Compound	Symmetry	Case	Functional	Remark	Highest Γ-point phonon frequency [cm⁻¹]
Sc₂HfO₅	C2/c, #15	-	SevenNet-0 (machine-learned potential)	without LO-TO splitting	701
ScPdNi₄	F-43m, #216	uniaxial [110] strain of -1.5%	r2SCAN meta-GGA	without LO-TO splitting	372
KTlCu₄Nb₂S₈	Pm, #6	+2% (100) biaxial strain	DFT (PBEsol)	without LO-TO splitting	443
HgZn₂SeTe₂	Imm2, #44	uniaxial [010] strain of +0.5%	PET-MAD-S 1.6+D3(BJ) (machine-learned potential)	without LO-TO splitting	200